r²SCAN+U gives galaxite (manganese aluminum oxide) a calculated density of 4.15 g/cm³ and a ΔE vs. competing phases of -35 meV per atom. Experimentally, MnAl2O4 (Fd-3m) has a density of 4.03 g/cm³ (galaxite).
r²SCAN predicts that Sr<sub>3</sub>(BO<sub>3</sub>)As in #194 has a calculated density of 4.19 g/cm³, a ΔE vs. competing phases of -52 meV per atom and an atomization energy per atom of 5.47 eV/atom.
r²SCAN+rVV10 gives AgZnGaTe<sub>3</sub> in #20 a calculated density of 5.89 g/cm³, a ΔE vs. competing phases of 8 meV per atom and an atomization energy per atom of 2.94 eV/atom.
r²SCAN predicts that SrLa<sub>3</sub>Cr<sub>2</sub>Ru<sub>2</sub>O<sub>12</sub> in #26 has a calculated density of 6.91 g/cm³, a ΔE vs. competing phases of 12 meV per atom, an atomization energy per atom of 6.07 eV/atom and a DOS at E<sub>F</sub> of 0.14 per eV per atom.
r²SCAN predicts that Hf<sub>2</sub>TiO<sub>6</sub> in #9 has a calculated density of 8.47 g/cm³ and an atomization energy per atom of 7.43 eV/atom.
r²SCAN predicts that SmCo2Ge2 in I4/mmm has a calculated density of 8.44 g/cm³, a ΔE vs. competing phases of -47 meV per atom and a DOS at E<sub>F</sub> of 0.52 per eV per atom.
r²SCAN+rVV10 gives MnBr3 in Fddd a calculated density of 4.55 g/cm³, a ΔE vs. competing phases of 15 meV per atom and an atomization energy per atom of 2.90 eV/atom.
r²SCAN+rVV10 predicts that BiZrTe2 in P21/m has a calculated density of 6.68 g/cm³, a ΔE vs. competing phases of 118 meV per atom, an atomization energy per atom of 4.06 eV/atom and a DOS at E<sub>F</sub> of 0.38 per eV per atom.
r²SCAN+rVV10 gives In2AlSb3 in P42/mnm a calculated density of 4.99 g/cm³, a ΔE vs. competing phases of 82 meV per atom and an atomization energy per atom of 3.04 eV/atom.
r²SCANh predicts that La<sub>7</sub>ThTa<sub>7</sub>SiO<sub>32</sub> in #1 has a calculated density of 7.85 g/cm³ and a ΔE vs. competing phases of 41 meV per atom.
r²SCAN+rVV10 predicts that SrLa<sub>2</sub>Sb<sub>2</sub>Se<sub>3</sub> in #129 has a calculated density of 6.18 g/cm³, a ΔE vs. competing phases of 37 meV per atom, an atomization energy per atom of 4.90 eV/atom and a DOS at E<sub>F</sub> of 0.07 per eV per atom.
r²SCAN+rVV10 gives Cs<sub>3</sub>Na<sub>2</sub>CuAs<sub>2</sub> in #194 a calculated density of 4.02 g/cm³, a ΔE vs. competing phases of 41 meV per atom and an atomization energy per atom of 2.30 eV/atom.
r²SCAN gives Mg<sub>2</sub>CdS<sub>3</sub> in #164 a calculated density of 3.85 g/cm³, a ΔE vs. competing phases of 44 meV per atom and an atomization energy per atom of 3.56 eV/atom.
r²SCAN gives Sr<sub>2</sub>VO<sub>4</sub>Cl in #57 a calculated density of 3.83 g/cm³ and an atomization energy per atom of 5.74 eV/atom.
r²SCAN gives HfTa<sub>2</sub>O<sub>7</sub> in #8 a calculated density of 7.70 g/cm³, a ΔE vs. competing phases of 35 meV per atom and an atomization energy per atom of 7.48 eV/atom.
r²SCAN gives Ca<sub>2</sub>AlPCl<sub>4</sub> in #164 a calculated density of 2.18 g/cm³, a ΔE vs. competing phases of 161 meV per atom and an atomization energy per atom of 4.12 eV/atom.
r²SCAN gives LuTi2Ni4Pd5 in P4/mmm a calculated density of 10.31 g/cm³, a ΔE vs. competing phases of 114 meV per atom, an atomization energy per atom of 4.95 eV/atom and a DOS at E<sub>F</sub> of 0.26 per eV per atom.
r²SCAN predicts that HfZr<sub>2</sub>N<sub>4</sub> in #122 has a calculated density of 8.99 g/cm³, a ΔE vs. competing phases of 72 meV per atom and an atomization energy per atom of 7.03 eV/atom.
r²SCAN+rVV10 gives LiBC in I4/mcm a calculated density of 1.87 g/cm³, a ΔE vs. competing phases of 334 meV per atom and an atomization energy per atom of 5.33 eV/atom.
r²SCAN+rVV10 predicts that Cs4MgAl6F24 in R-3m has a calculated density of 3.89 g/cm³, a ΔE vs. competing phases of 22 meV per atom and an atomization energy per atom of 5.14 eV/atom.
r²SCAN+D4 gives Hf<sub>2</sub>GeTe<sub>2</sub> in #166 a calculated density of 8.75 g/cm³, a ΔE vs. competing phases of 11 meV per atom and a DOS at E<sub>F</sub> of 0.25 per eV per atom.
GGA-PBEsol predicts that L21 Ru<sub>2</sub>VGe has a calculated density of 10.25 g/cm³, a ΔE vs. competing phases of -34 meV per atom and a DOS at E<sub>F</sub> of 0.60 per eV per atom.
r²SCAN+rVV10 predicts that ScSbO<sub>4</sub> in #13 has a calculated density of 5.51 g/cm³ and an atomization energy per atom of 5.66 eV/atom.
r²SCAN gives W4B7N7S8 in P-6 a calculated density of 5.09 g/cm³, a ΔE vs. competing phases of 20 meV per atom and an atomization energy per atom of 6.21 eV/atom.